Calculated properties

compound & space group & case & theory & remark & result \\
\hline
tetragonal Co2PdGe2(101) & P4/mbm & thickness t = 8.8 Å & HISS & doubtful: it includes the strain energy of another functional's geometry & surface energy -0.63 J/m² \\
β-MoGe2(100) & - & thickness t = 9.9 Å & LDA & doubtful: it includes the strain energy of another functional's geometry & surface energy 2.30 J/m² \\
rhombohedral Pb3MgS2Se2(10-10) & R-3m & thickness t = 3.6 Å & PET-OMat-S (machine-learned potential) & - & surface energy 0.36 J/m² \\
In4P3Sb & P1 & Pb substituting for In (site 1 of 8), 1 in 16 & r2SCAN & doubtful: the moment doesn't fit the electron count, so bands are partly filled on this k-mesh & calculated gap between filled and empty levels 0.000 eV \\
Y7Pd2Se2 & Imm2 & (010) surface, 15.2 Å film & r2SCAN & - & surface energy 1.42 J/m² \\
cubic CoRhV6 & Pm-3 & Ni-for-Co substitution, 1 out of 4 & HISS & - & density of states within about 0.4 eV of the Fermi level 0.470 states/eV per atom \\
Cr3Si-type AlNb3 & - & Rh-for-Al substitution, 1 out of 8 & r²SCAN+SOC & - & substitution energy -0.63 eV \\
orthorhombic VNb3Ta2Ge4 & Amm2 & - & PET-OMAD-S (machine-learned potential) & - & shear modulus (Hill average) 73.22 GPa; Young's modulus (Hill average) 193.2 GPa; highest zone-centre vibration of the computed cell 297.9 cm⁻¹; energy of mixing from TaNb2Ge2 and TaV2Ge2 in the P4/mbm structure 10.35 meV/atom; Poisson's ratio (Hill average) 0.319; longitudinal speed of sound in a polycrystal 5.179 km/s \\
Mg2NiO3 & P-3m1 & (11-20) surface, 8.9 Å film & r²SCAN+rVV10 & - & ionization energy 4.24 eV \\
T2-Ta5B2Si & - & neutral B interstitial, supercell size: 32 atoms & SCAN+rVV10 & - & density of states within about 0.4 eV of the Fermi level 0.284 states/eV per atom \\
HfCo2Ga5 & I4/mmm & (100) surface, 5.9 Å film & PBEsol & doubtful & spin polarisation near the Fermi level -22.93 % \\
orthorhombic GaCsP & Immm & neutral H in an interstitial position, vs. pure elements, 30 atoms/cell & PBEsol & - & formation energy -0.12 eV \\